DFT results

According to DFT-HSE06, Hf2Zr2C2SeS (P-6m2) (P-6m2 order with 37% unlike pairs) (remark: doubtful: it includes the strain energy of another functional's geometry) has an energy relative to the P-6m2 order with 32% unlike pairs of 1.164 meV/atom.